CdGaSiN3 (No. 9)
functional: GGA-PBEsol
CBM effective mass: 0.26 m_0

As2S2Se (No. 166), -0.75% (0001) biaxial strain
functional: SOGGA
CBM effective mass: 0.17 m_0

trilead tetraoxide (No. 55), +0.5% (001) biaxial strain
functional: optB88-vdW
CBM effective mass: 0.52 m_0

SiGe5N8 (No. 6)
functional: mBJ
CBM effective mass: 0.33 m_0

NaBaAgHfS4 (No. 82)
functional: SCAN+rVV10
CBM effective mass: 1.05 m_0

PbZn3Se2Te2 (No. 25), cell parameters taken from CdZn3Se2Te2
functional: optB88-vdW
CBM effective mass: 0.25 m_0

C8H4N2 (P21/c), at 3 GPa
functional: rVV10
CBM effective mass: 1.29 m_0

C16H4F6P2Se2 (No. 2), under 6 GPa
functional: rVV10
CBM effective mass: 2.49 m_0

C10H8I2N2Pt (No. 15)
functional: optB88-vdW
remark: doubtful
CBM effective mass: 2.83 m_0

CuAl2S3I (No. 8)
functional: DFT-LDA
CBM effective mass: 0.49 m_0

chalcopyrite lithium indium ditelluride (No. 122)
functional: GGA-PBEsol
CBM effective mass: 0.19 m_0

GaSbAl4N2P4 (Cm)
functional: SCAN+rVV10
CBM effective mass: 0.34 m_0